Computed values

Ge$_{2}$W (space group I4/mmm) | HSE06 | density of states N(E) averaged over approximately E$_{F}$ ± 0.2 eV: 0.108 states/eV per atom
RuIrGe$_{2}$ (space group P4/mmm) | r²SCAN | density of states N(E) averaged over approximately E$_{F}$ ± 0.2 eV: 0.643 states/eV per atom | mean Fermi velocity ⟨v$_{F}$⟩: 3.979 10⁵ m/s | polarization-averaged intraband plasma energy: 6.393 eV | Drude plasma frequency for light polarized in the basal plane: 6.446 eV | Drude plasma frequency for light polarized along c: 6.286 eV | orientationally averaged ρλ figure of merit: 9.198 10⁻¹⁶ Ω m²
ZrTa$_{3}$Al$_{2}$ (space group Fmm2), lattice fixed to that of ZrTa$_{3}$Ga$_{2}$ | optB88-vdW | density of states N(E) averaged over approximately E$_{F}$ ± 0.2 eV: 0.480 states/eV per atom
A15 Fe (space group Pm$\bar{3}$n), (001)-plane biaxial strain: +2.4%, cell clamped out of plane | r²SCAN | density of states N(E) averaged over approximately E$_{F}$ ± 0.2 eV: 0.789 states/eV per atom | spin polarization P close to the Fermi level: -69.04 % | maximum local spin moment: 2.887 Bohr magnetons | energy relative to the unstrained structure: 17.28 meV per atom | mean in-plane stress σ$_{∥}$ (positive = tensile): 8.924 GPa [measured: unstrained Fe (γ, Fm-3m): ordered moment = 0.7 μB (for Fe, neutron diffraction)]
LaPtAs (space group I41md), +3% biaxial strain in the (110) plane | WC | density of states N(E) averaged over approximately E$_{F}$ ± 0.2 eV: 0.500 states/eV per atom
ScPt$_{2}$Zn$_{2}$Ga$_{2}$ (space group R$\bar{3}$m) | HSE06 | density of states N(E) averaged over approximately E$_{F}$ ± 0.2 eV: 0.295 states/eV per atom
YTi$_{5}$Al$_{4}$ (space group P4/mmm), lattice fixed to that of YSc$_{5}$Al$_{4}$ | PBEsol+SOC | density of states N(E) averaged over approximately E$_{F}$ ± 0.2 eV: 1.500 states/eV per atom | maximum local spin moment: 0.801 Bohr magnetons | maximum absolute local orbital moment: 0.022 Bohr magnetons
PtIr$_{2}$Cu$_{3}$ (space group P$\bar{6}$m2), +2.25% (0001) biaxial strain | optB88-vdW | density of states N(E) averaged over approximately E$_{F}$ ± 0.2 eV: 1.218 states/eV per atom | mean in-plane stress σ$_{∥}$ (positive = tensile): 8.825 GPa
CaAgCuSi$_{2}$ (space group I$\bar{4}$m2), at a pressure of 4.5 GPa | PBEsol | density of states N(E) averaged over approximately E$_{F}$ ± 0.2 eV: 0.270 states/eV per atom
Ru$_{2}$Al$_{3}$ (space group P$\bar{3}$m1) | optB88-vdW | density of states N(E) averaged over approximately E$_{F}$ ± 0.2 eV: 0.389 states/eV per atom
MgHfIr$_{2}$ (space group Fm$\bar{3}$m) | LDA | density of states N(E) averaged over approximately E$_{F}$ ± 0.2 eV: 0.096 states/eV per atom
Hf$_{2}$TiTe$_{6}$ (space group R$\bar{3}$) | LDA+SOC | density of states N(E) averaged over approximately E$_{F}$ ± 0.2 eV: 0.466 states/eV per atom